Simulation summary

PbZrO3 (Amm2) was studied in HSE06 with spin-orbit coupling where it matters, over all directions, where its mean electron mass equals 0.41 electron masses.
Sr2Cu2CoO2Se2 (#139) was studied in r²SCAN+rVV10, where its mean electron mass equals 1.44 electron masses.
BaZnBe2O4 (P-62c) was studied in DFT (r2SCAN), where its mean electron mass equals 0.59 electron masses.
Sn2Ge2O7 (#2) was studied in HSE06 with spin-orbit coupling where it matters, over all directions, where its mean electron mass equals 1.33 electron masses.
Within HSE06 with spin-orbit coupling where it matters, over all directions, Zn2GaAsN4 (I-4) is found to have a mean electron mass of 0.22 electron masses.
cadmium zinc oxide (CdZn2O3) (#9) was studied in r²SCAN+rVV10, where its mean electron mass equals 0.13 electron masses.
Within HSE06 with spin-orbit coupling where it matters, over all directions, titanium tin oxide (TiSnO4) (#109) is found to have a mean electron mass of 1.02 electron masses.
Within HSE06 with spin-orbit coupling where it matters, over all directions, BiMg2O2(AsO4) (#63) is found to have a mean electron mass of 1.06 electron masses.
lead magnesium oxide (Pb2MgO5) (#63) was studied in HSE06 with spin-orbit coupling where it matters, over all directions, where its mean electron mass equals 0.24 electron masses.
Within r²SCAN, without spin-orbit coupling, over all directions, CaTi2SnO6 (Amm2) is found to have a mean electron mass of 1.52 electron masses.
Within HSE06 with spin-orbit coupling where it matters, over all directions, lanthanum tungsten oxide (La6WO12) (#148) is found to have a mean electron mass of 17.89 electron masses.
Within HSE06 with spin-orbit coupling where it matters, over all directions, BaAs2O6 (#15) is found to have a mean electron mass of 0.51 electron masses.